DFT results

r²SCAN predicts that CoCrGeMn (space group F-43m, No. 216) has an average Bader charge of Cr of 0.46 e, an average Bader charge of Mn of 0.37 e, an average Bader charge of Co of -0.26 e and an average Bader charge of Ge of -0.57 e.
r²SCAN+rVV10 gives BaPdP (space group P21/c) a principal EFG component Vzz at the Ba site of -4.63 ×10²¹ V/m², an asymmetry parameter η of the Ba EFG tensor of 0.38, a magnitude of e²qQ/h at the Ba site of 26.4 MHz, a highest zero-field quadrupole resonance frequency of the Ba nuclei of 13.5 MHz, a principal EFG component Vzz at the P site of 3.78 ×10²¹ V/m² and an asymmetry parameter η of the P EFG tensor of 0.83.
r²SCAN predicts that O8P3Rb (space group P-3, No. 147) has an energy spacing of the two uppermost valence bands of 0.00 eV.
r²SCAN gives N3YZr2 (space group I4/mmm, No. 139) an Y 4d projected DOS at the Fermi level (states/eV per Y atom) of 0.16, a Zr 4d projected DOS at the Fermi level (states/eV per Zr atom) of 0.51 and a N 2p projected DOS at the Fermi level (states/eV per N atom) of 0.095.
r²SCAN+rVV10 gives Bi3Sn (space group R-3m, No. 166) (remark: metallic, and in good metals electrons carry most of the heat) a B/G of 2.72, a P-wave velocity VP of 2.34 km s⁻¹, a transverse acoustic velocity of 1.16 km s⁻¹, a vm of 1.30 km s⁻¹, a Debye temperature of 120 K and a κ_min of 0.25 W/(m·K).
r²SCAN gives C2Mn17Sc2 (space group C2/m, No. 12) a ΔHf of -0.04 eV per atom.
HSE gives MgMnTe4 (space group P21/c, No. 14) a theoretical electronic band gap of 1.11 eV.
r²SCAN+rVV10 shifted to the HSE06 gap gives BrI5NbRb2 (space group I4mm, No. 107) a static index of refraction (electronic only) of 2.19, a high-frequency relative permittivity of 4.81, a n at 589 nm of 2.60, a double refraction at long wavelengths of 0.167, a refractive-index anisotropy at 589 nm of 0.541 and a photon energy at which the direct absorption coefficient reaches 1 μm⁻¹ of 1.99 eV.